Formula & Symmetry & System & Method & Remark & Result \\
\hline
SiF$_{2}$N(CH$_{3}$)$_{2}$* dissociation to N(CH$_{3}$)$_{2}$* and SiF$_{2}$* on the mixed Ni/Si termination of NiSi(010) (b < a < c setting) & - & - & RPBE//rev-vdW-DF2 & - & intrinsic activation energy of the surface step, from the adsorbed reactant 0.62 eV \\
a-InGaZnO (In:Ga:Zn = 2:3:1) & - & O atom (bonded to 1 In and 2 Ga; 2.42 Å from the defect) at interstitial H (charge -1; as H on metal; nearest metals Zn at 1.7 Å, Ga at 2.0 Å, In at 2.2 Å, In at 2.3 Å and Zn at 2.9 Å) & r2SCAN & not checked against measurements; a learned potential made the glass; usually not the lowest form at this charge; without the cell's charged background, about 0.2 eV higher per unit of positive charge; with the core hole its sign may differ & initial-state ΔBE(O 1s) vs. the O mean in the defect-free film -0.53 eV; defect-induced initial-state shift in the O 1s binding energy of the same atom 0.01 eV \\
elementary step RhF$_{6}$* + Al* ⟶ RhF$_{5}$* + AlF* on Al-precovered Rh(111) at 11.9 Al per nm² & - & 1.01 nm² cell & r2SCAN+rVV10//rev-vdW-DF2 & the same calculation in rev-vdW-DF2 missed its lab check on clean surfaces' barriers; the search may have missed a lower arrangement of the layer; the saddle is mainly another motion than the bond's breaking; the slab's lower magnetic state isn't used; further bonds break past the saddle & change in apparent activation energy relative to the clean surface, both measured from the gas phase -4.02 eV \\
BiSbTe$_{3}$ & #10 & point defect $\mathrm{Ca_{Sb}}$, an ordered alloy, in the growth that favours it most, with chemical potentials relative to the elements of -3.83 eV for Ca and -0.33 eV for Sb & r2SCAN+rVV10 with HSE06 band edges + a hydrogenic model with r2SCAN's band mass & an unsure finite-size correction; not checked against measurements & E$_{form}$ at the VBM (q = 0) 0.54 eV \\
amorphous indium-gallium oxide (1:2 In:Ga) & - & Ga atom (neighbours O at 1.82, 1.86 and 1.86 Å; H at 1.61 Å; nearest metal Ga at 3.02 Å; 1.61 Å from the defect) at an O vacancy holding one H (charge -1; as H on metal; the missing O was bonded to 3 Ga; nearest metals Ga at 1.9 Å, Ga at 2.1 Å, Ga at 2.4 Å, Ga at 2.7 Å and Ga at 3.4 Å) & LAK on r2SCAN geometries & such values missed their lab check; a learned potential made the glass; it may ionize in a larger cell; metals trap two of the electrons, and in HSE06 such forms are almost never as stable as charge +1 & nuclear quadrupole coupling constant C_Q of ⁷¹Ga 12.1 MHz; asymmetry parameter of the nuclear quadrupole interaction 0.78 \\
Ga-site vacancy with H added, near the interface of Al$_2$O$_3$ on GaN(0001) & - & at a depth of 3.4 Å in GaN, measured from interface 1 between its Ga face (0001) and Al$_2$O$_3$ & r2SCAN & one site in one model; the defect moves or rebonds away from this site; includes a wider rearrangement of the stack; not checked against measurements & binding energy E$_{b}$ referenced to an isolated H atom, positive for a bound state, with the defect charge unchanged at +4 4.32 eV; binding energy E$_{b}$ referenced to an isolated H atom, positive for a bound state, with the defect charge unchanged at +3 4.08 eV; binding energy E$_{b}$ referenced to an isolated H atom, positive for a bound state, with the defect charge unchanged at +2 3.83 eV; binding energy E$_{b}$ referenced to an isolated H atom, positive for a bound state, with the defect charge unchanged at +1 4.69 eV; binding energy relative to an isolated H atom (positive if bound) with the Fermi level at the valence band maximum of GaN 4.20 eV; hydrogen binding energy referenced to the isolated atom (Fermi energy at the center of the GaN bandgap, positive if favorable) 4.64 eV \\
Pt(111) with adsorbed cyclo-CH$_{2}$CH$_{2}$CH$_{2}$CH$_{2}$CH$_{2}$ & - & - & detailed balance with unit sticking on optB88-vdW//rev-vdW-DF2 & the same calculation in rev-vdW-DF2 missed its lab check on binding energies & log10 k$_{des}$ (s⁻¹) at 200 °C 8.4; log10 k$_{des}$ (s⁻¹) at 300 °C 9.7; log10 k$_{des}$ (s⁻¹) at 400 °C 10.6 \\
aqueous conversion of [Ce(C3H6NO2)(H2O)6]²⁺ (distorted dodecahedral, doublet, ligand bound by 2 carboxyl O) to [Ce(C3H6NO2)(H2O)6]²⁺ (capped trigonal prismatic, doublet, ligand bound by 1 carboxyl O) & - & ligand, in any protonation state: β-alaninate & PBE0-D3(BJ)/SMD//B3LYP-D4 with no outer waters & not checked against measurements & change in standard Gibbs free energy at 25 °C 0.8 kJ/mol \\
a-InGaZnO (In:Ga:Zn = 3:1:1) & - & O atom (bonded to 2 In and 2 Zn; 3.58 Å from the defect) at an O vacancy with one H 2.1 Å away (charge -1; as H on metal; the missing O was bonded to 1 In and 3 Zn; the metals nearest to the vacant site are Zn at 1.6 Å, Zn at 1.9 Å, In at 2.0 Å, Zn at 2.7 Å and Zn at 3.3 Å) & LAK on r2SCAN geometries & such values missed their lab check; a learned potential made the glass; it may ionize in a larger cell; metals trap two of the electrons, and in HSE06 such forms are almost never as stable as charge +1; the sign means little, as η is near 1 & ¹⁷O quadrupolar coupling constant C_Q -1.33 MHz \\
the reaction Co(CO)3(NO)* → Co(CO)2(NO)* + CO* on Si-terminated CoSi2(111) precovered with 5.4 I per nm² & - & 1.12 nm² cell & RPBE//rev-vdW-DF2 & DFT didn't follow the whole path; the clean surface's value is doubtful; it binds differently on the clean surface & change in apparent activation energy relative to the clean surface, both measured from the gas phase 1.48 eV \\
a-InGaZnO (In:Ga:Zn = 4:1:1) & - & In atom (bonded to 6 O; 3.84 Å from the defect) at an O vacancy holding one H (charge +1; as H on metal; the missing O was bonded to 4 In; nearest metals In at 2.1 Å, In at 2.2 Å, In at 2.3 Å, In at 2.8 Å and In at 3.8 Å) & r2SCAN & not checked against measurements; a learned potential made the glass; without the cell's charged background, about 0.2 eV higher per unit of positive charge; with the core hole its sign may differ & initial-state ΔBE(In 1s) vs. the In mean in the defect-free film -0.13 eV; defect-induced initial-state shift in the In 1s binding energy of the same atom 0.14 eV \\
hexagonal germanium oxide & - & point defect $\mathrm{Pd_{i}}$ & r2SCAN & the spin is unsure; a lower state may be missing & no. of unpaired electrons for defect charge +3 1; no. of unpaired electrons for defect charge +1 1; no. of unpaired electrons for defect charge 0 0.0; no. of unpaired electrons for defect charge -1 1; no. of unpaired electrons for defect charge -2 0.0; m$_{loc}$(Pd), q = +3, PAW-sphere projection 0.69 μ_B \\
single Ta atom adsorbed on clean NiAl(110) & - & - & rev-vdW-DF2 & the same calculation in r2SCAN+rVV10 missed its lab check on metal adatoms & energy of adsorption from the free atom (negative for stable adsorption) -5.342 eV \\
monoclinic ZrO2 & P21/c & N on O's site next to Nb on Zr's site, charge +1, spin 1/2, on the O site with 3 Zr at a mean 2.09 Å, about C1 symmetry, nucleus: Zr with 6 O at 2.06 to 2.25 Å and 1 N at 2.19 Å, 2.19 Å from the atom with the most spin & r2SCAN on HSE06 geometries & hardly checked against measurements for such a metal; this charge is never the stable one; the isotropic part lacks core polarization; in a test radical the isotropic part was over 25% off the all-electron value & Zr-91 spin-dipolar hyperfine constant A$_{dip}$ (A∥ = A$_{iso}$ + 2A_dip) -1.18 MHz \\
clean GaN(10$\bar{1}$0) & - & N atom (bonded to 2 H and N, and to Ga of the surface; donating an H bond to N; one of 2 alike) of intact adsorbed N2H4, coverage 1.01 per nm² & HSE06 ΔSCF on r2SCAN+rVV10 geometries & its lab check passed, but had no case like this & N 1s core-level binding energy (CLBE, from the surface's pre-adsorption vacuum level, aligned to one measured peak) 406.49 eV; N 1s CLS relative to the substrate component 4.71 eV \\
the reaction N2O* → NO* + N* on Mo(110) precovered with 10.7 O per nm² & - & 1.12 nm² cell & rev-vdW-DF2 & not checked against measurements; the layer rearranges into a higher form than its reference, and a lower one may exist; an adsorbed state may be short-lived; it may split as it lands; the layer has a lower arrangement that the search missed & reaction energy at infinite separation of the adsorbed species -2.37 eV \\